{"formula": "FeIrPtGa", "sg": "F-43m, cubic", "case": "on the lattice of FeIrNiGa", "xc": "r2SCAN", "mean distance to the nearest neighbour [Å]": 2.554, "mean distance from the Pt site to its 8 nearest neighbours [Å]": 2.554}
{"formula": "Zr2CrN", "sg": "P63/mmc", "xc": "PET-OMat-S (machine-learned potential)", "remark": "not the ground state", "bulk modulus [GPa]": 107}
{"formula": "SnCu3O4", "sg": "Pmm2, orthorhombic", "xc": "MACE-MPA-0 (machine-learned potential)", "energy relative to the I-42m order [meV/atom]": 33.14}
{"formula": "Fe3B", "sg": "I-42m, tetragonal", "xc": "MACE-MPA-0 (machine-learned potential)", "energy of formation [eV/atom]": -0.20}
{"formula": "Ag3CuS2", "sg": "I4_1/a, tetragonal", "case": "+1.6% biaxial strain in the (001) plane, other dimensions held", "xc": "r2SCAN", "onset of strong absorption (10 per μm) [eV]": 2.103, "reflectance at 589 nm [%]": 33.87, "refractive index at 589 nm": 3.720, "refractive index at 193 nm": 1.675, "extinction coefficient at 193 nm": 1.668}
{"formula": "La6SbBi5", "sg": "C2/m", "case": "+1.5% uniaxial strain along [100]", "xc": "SCAN", "density of states within about 0.4 eV of the Fermi level [states/eV per atom]": 0.159}
{"formula": "NaBaVF6", "sg": "P312, trigonal", "case": "+0.5% biaxial strain in the (0001) plane", "xc": "r2SCAN", "largest spin moment on one atom [μB]": 1.858, "energy relative to the unstrained cell [meV/atom]": 0.085, "mean in-plane stress, positive in tension [GPa]": 0.319}
{"formula": "Pb5SnS3Te3", "sg": "P3m1, trigonal", "case": "+2.4% uniaxial strain along [0001], other dimensions held", "xc": "B3LYP", "theoretical smallest direct gap [eV]": 1.479}